| formula | symmetry | case | functional | softest optical mode frequency at q = 0 (negative if unstable) [cm⁻¹] |
|---|---|---|---|---|
| CrB-type vanadium monoboride | - | - | HISS | 256.1 |
| Hf2GeS4Se2 | Cm | -1.5% uniaxial strain along [010] | SevenNet-0+D3(BJ) (machine-learned potential) | 52.48 |